Calculated properties

Formula, Symmetry, System, Theory, Result
HfZrC, "Pmn2₁, no. 31", "tantalum at the hafnium position, substituted fraction x = 1/8", r²SCAN, lattice constant a 3.368 Å; lattice constant b 5.443 Å; lattice constant c 5.432 Å; mean distance from the doped site to its 3 nearest neighbours 2.199 Å; change in volume per atom -1.108 %
HgMgSeTe, "R3m, no. 160", -, GGA-PBEsol, lattice constant a 4.437 Å; lattice constant c 21.45 Å
LiC, "Immm, no. 71", "aluminum at the carbon position, substituted fraction x = 1/16", GGA-PBEsol, lattice constant a 3.691 Å; lattice constant b 4.708 Å; lattice constant c 5.391 Å; mean distance from the doped site to its nearest neighbour 1.861 Å; change in volume per atom 2.619 %
TaSi₄C₅, "Imm2, no. 44", "phosphorus at the silicon position (site 2 of 2), 12.5% P substitution", GGA-PBEsol, lattice constant a 3.078 Å; lattice constant b 15.85 Å; lattice constant c 4.467 Å; mean distance from the doped site to its 4 nearest neighbours 1.808 Å; change in volume per atom -0.988 %